At the PET-OMat-S (machine-learned potential) level, Al2TaSbO8 (Cm) shows a lowest optical phonon frequency at Γ (imaginary shown as negative) of 100.6 1/cm.
At the BKS (force field) level, quartz (silica) (#154) (ε_biax = -1% in the (0001) plane) shows a lowest optical phonon frequency at Γ (imaginary shown as negative) of 174.2 1/cm.
At the PET-OMat-S (machine-learned potential) level, Al2 In1 N6 Sc3 (#5) shows a lowest optical phonon frequency at Γ (imaginary shown as negative) of 153.1 1/cm.
According to GGA-PBEsol, CsZn2Al2 (I4/mmm) has a lowest optical phonon frequency at Γ (imaginary shown as negative) of 44.09 1/cm.